r2SCAN on HSE06 geometries run on c-silicon, vacancy–N defect pair (VSi–NSi), charge 0, spin 1/2, about Cs symmetry, nucleus: Si with 3 Si at 2.33 to 2.34 Å, with the most spin (remark: the isotropic part lacks core polarization) finished: ²⁹Si isotropic hyperfine coupling constant = -320 MHz, axial spin-dipolar term b of the ²⁹Si A-tensor (A∥ = a_iso + 2b) = -55.8 MHz
rev-vdW-DF2//r2SCAN+rVV10 run on amorphous MoO3 with 4.1 OH per nm² (a model of molybdenum's native oxide), reaction O-[C3H9Si]* + Hf(NMe2)4 → O-Hf(NMe2)3* + [C3H9Si]NMe2 (Hf(NMe2)4 = tetrakis(dimethylamido)hafnium) at a full inhibitor layer of (dimethylamino)trimethylsilane (bound by SiMe3(NMe2) + H* → SiC3H9* + C2H7N; 2.7 per nm²), 1.46 nm² cell (remark: not checked against measurements; its electronic state is in doubt; one patch of a glass that a learned potential made) finished: ΔEr for non-interacting reactants going to non-interacting products = -0.59 eV
r2SCAN ΔSCF run on beta-silicon nitride in P63/m, hexagonal, O interstitial (O_{i}), charge 0, atom: Si with 4 N at 1.74 to 1.87 Å and 1 O at 1.80 Å, 1.8 Å from the defect (remark: such values missed their lab check; the frozen core may make Si's shifts 10 to 20% too large) finished: Si 2p binding energy shift with respect to the pristine bulk = 0.36 eV, Si 2p BE shift due to initial-state effects, relative to the perfect lattice = 0.41 eV, final-state term of the Si 2p CLS (referenced to the defect-free bulk) = -0.05 eV
r2SCAN+rVV10 run on clean (110) facet of Mo, reaction ZnEt2 → ZnEt* + Et* (ZnEt2 = diethylzinc), 1.12 nm² periodic slab model (remark: the saddle may be that of another motion) finished: Bader charge on the reacting Mo atom in the transition state = 0.23 e, Bader charge on the reacting Zn atom in the transition state = 0.35 e, Bader charge on the reacting C atom in the transition state = -0.37 e
ωB97M-V//ωB97X-D3(BJ) run on gas-phase dissociation NiPr⁺ (rearranged) → iPr⁺ + N, parent molecule: isopropylnitrene (remark: not checked against measurements) finished: ΔE of dissociation at 0 K = 4.00 eV
harmonic transition-state theory on optB88-vdW//rev-vdW-DF2 run on reaction Co(CH3N(CH3)CH2CHN(CH3)CH3)* → Co* + CH3N(CH3)CH2CHN(CH3)CH3* on Al/Co-terminated CoAl(110) (remark: the same calculation in rev-vdW-DF2 missed its lab check on barriers) finished: log10 of the forward rate constant in s⁻¹ at 200 °C = -2.5, log10 of the forward rate constant in s⁻¹ at 300 °C = 0.0, log10 of the forward rate constant in s⁻¹ at 400 °C = 1.7
RPBE//r2SCAN+rVV10 run on hydroxylated bixbyite Y2O3(111), with 3.1 bridging OH per nm², after adsorbing 4.1 HF per nm², removal of one surface atom as YF3(g), 1.94 nm² cell (remark: not checked against measurements; an upper bound) finished: lowest removal energy found among the sites, with any ligands supplied by the surface = 3.51 eV
r²SCAN run on wurtzite AlN with Y on 8.33% of the cation sites, with the dopants filling adjacent basal planes in turn, stress-free, Al44Y4N48 cell finished: static dielectric constant perpendicular to c at fixed strain = 8.60, static dielectric tensor component ε33 at fixed strain = 9.81